formula & space group & functional & result \\
\hline
C$_{11}$H$_{12}$FIN$_4$O$_3$ & No. 1 & r2SCAN+rVV10 & nearest neighbours (C–O) 1.42 Å; nearest neighbours (C–I) 2.07 Å \\
CaPd$_2$F$_6$ & No. 15 & r2SCAN & nearest neighbours (Pd–F) 1.95 Å; nearest neighbours (Ca–F) 2.22 Å \\
CsRbMn$_2$Cl$_6$ & No. 194 & r2SCAN+U+rVV10 & nearest neighbours (Mn–Cl) 2.50 Å; nearest neighbours (Rb–Cl) 3.54 Å; nearest neighbours (Cs–Cl) 3.59 Å \\
CdZnTeSe & No. 160 & r2SCAN+rVV10 & nearest neighbours (Zn–Se) 2.56 Å; nearest neighbours (Cd–Se) 2.62 Å; nearest neighbours (Zn–Te) 2.62 Å \\
InGaHfF6 & C2 & r2SCAN & nearest neighbours (Hf–F) 1.97 Å; nearest neighbours (Ga–F) 2.23 Å; nearest neighbours (In–F) 2.63 Å \\
BaSrNbO$_4$ & No. 107 & r2SCAN & nearest neighbours (Nb–O) 2.02 Å; nearest neighbours (Ba–O) 2.54 Å; nearest neighbours (Sr–O) 2.55 Å \\
CsLiOsCl$_6$ & No. 149 & r2SCAN+rVV10 & nearest neighbours (Os–Cl) 2.34 Å; nearest neighbours (Li–Cl) 2.51 Å; nearest neighbours (Cs–Cl) 3.41 Å \\
C$_5$H$_9$N$_2$O$_8$Tm & No. 20 & r2SCAN+rVV10 & nearest neighbours (N–H) 1.02 Å; nearest neighbours (H–C) 1.09 Å; nearest neighbours (C–O) 1.25 Å; nearest neighbours (Tm–O) 2.24 Å \\
Cs$_2$ScPu$_3$O$_{12}$ & No. 166 & r2SCAN & nearest neighbours (Pu–O) 1.90 Å; nearest neighbours (Sc–O) 2.09 Å; nearest neighbours (Cs–O) 3.35 Å \\
CsRbAu$_4$P$_2$ & No. 119 & r2SCAN+rVV10 & nearest neighbours (Au–P) 2.33 Å; nearest neighbours (Rb–Au) 3.76 Å; nearest neighbours (Cs–Au) 3.78 Å \\
C8H18N2NiS2 & Pc & r2SCAN+rVV10 & nearest neighbours (H–C) 1.09 Å; nearest neighbours (N–C) 1.48 Å; nearest neighbours (C–S) 1.84 Å; nearest neighbours (N–Ni) 1.93 Å \\
K2ZnSbH & P21/m & r2SCAN+rVV10 & nearest neighbours (Zn–H) 1.67 Å; nearest neighbours (Zn–Sb) 2.60 Å; nearest neighbours (K–H) 2.76 Å \\
C7H9AuN4S2 & P-1 & r2SCAN+rVV10 & nearest neighbours (C–H) 1.08 Å; nearest neighbours (C–N) 1.17 Å; nearest neighbours (C–S) 1.66 Å; nearest neighbours (Au–S) 2.31 Å \\
ScRh$_2$Sn & No. 139 & r2SCAN & nearest neighbours (Rh–Sn) 2.78 Å; nearest neighbours (Sc–Rh) 2.78 Å \\
CsCeGeTe$_3$ & No. 63 & r2SCAN+rVV10 & nearest neighbours (Ge–Te) 2.84 Å; nearest neighbours (Ce–Te) 3.20 Å; nearest neighbours (Cs–Te) 3.85 Å \\
SrPt$_2$In & No. 51 & r2SCAN & nearest neighbours (Pt–In) 2.69 Å; nearest neighbours (Pt–Pt) 2.78 Å; nearest neighbours (Sr–Pt) 3.03 Å \\
BaCu$_8$Mg$_2$V$_6$O$_{26}$ & No. 6 & r2SCAN+U & nearest neighbours (V–O) 1.65 Å; nearest neighbours (Cu–O) 1.91 Å; nearest neighbours (Mg–O) 2.00 Å; nearest neighbours (Ba–O) 2.67 Å \\
AgMn$_2$I$_6$ & No. 162 & r2SCAN+U+rVV10 & nearest neighbours (Mn–I) 2.87 Å; nearest neighbours (Ag–I) 2.98 Å \\
ZrPd9Cu2 & P4/mmm & r2SCAN & nearest neighbours (Pd–Cu) 2.68 Å; nearest neighbours (Pd–Pd) 2.72 Å; nearest neighbours (Zr–Pd) 2.78 Å \\
RbNaSeO4 & P63 & r2SCAN & nearest neighbours (Se–O) 1.64 Å; nearest neighbours (Na–O) 2.19 Å; nearest neighbours (Rb–O) 3.00 Å \\
Y$_2$MgRh$_4$Ga$_3$ & No. 115 & r2SCAN & nearest neighbours (Rh–Ga) 2.42 Å; nearest neighbours (Mg–Rh) 2.54 Å; nearest neighbours (Y–Ga) 3.16 Å \\
K3Tl2NpS6 & C2/m & r2SCAN+rVV10 & nearest neighbours (Np–S) 2.71 Å; nearest neighbours (Tl–S) 2.83 Å; nearest neighbours (K–S) 3.14 Å \\
Rb2MgP2Se6 & P21/c & r2SCAN+rVV10 & nearest neighbours (P–Se) 2.18 Å; nearest neighbours (Mg–Se) 2.74 Å; nearest neighbours (Rb–Se) 3.46 Å \\
V$_{12}$CrGe$_3$ & No. 47 & r2SCAN & nearest neighbours (V–V) 2.25 Å; nearest neighbours (V–Cr) 2.59 Å; nearest neighbours (V–Ge) 2.63 Å \\
MgTa2(P2O7)3 & P21/c & r2SCAN & nearest neighbours (P–O) 1.47 Å; nearest neighbours (Ta–O) 1.95 Å; nearest neighbours (Mg–O) 2.02 Å \\
Sr$_2$PaScAs$_4$ & No. 10 & r2SCAN+rVV10 & nearest neighbours (Pa–As) 2.81 Å; nearest neighbours (Sc–As) 2.81 Å; nearest neighbours (Sr–As) 3.13 Å \\
ReClF$_3$ & No. 2 & r2SCAN+rVV10 & nearest neighbours (Re–F) 1.85 Å; nearest neighbours (Re–Cl) 2.20 Å \\
YSb$_3$Te$_6$ & No. 11 & r2SCAN+rVV10 & nearest neighbours (Sb–Te) 2.86 Å; nearest neighbours (Y–Te) 3.14 Å \\
CsTl2LaI6 & R3 & r2SCAN+rVV10 & nearest neighbours (La–I) 3.17 Å; nearest neighbours (Tl–I) 3.40 Å; nearest neighbours (Cs–I) 3.73 Å \\
K$_2$U$_2$SnTe$_6$ & No. 12 & r2SCAN+rVV10 & nearest neighbours (U–Te) 3.05 Å; nearest neighbours (Sn–Te) 3.17 Å; nearest neighbours (K–Te) 3.50 Å \\
CrTiVSe4 & Cm & r2SCAN & nearest neighbours (Ti–Se) 2.52 Å; nearest neighbours (Cr–Se) 2.53 Å; nearest neighbours (V–Se) 2.55 Å \\
BaCa2Pd9 & R-3m & r2SCAN & nearest neighbours (Pd–Pd) 2.67 Å; nearest neighbours (Ca–Pd) 3.10 Å; nearest neighbours (Ba–Pd) 3.14 Å \\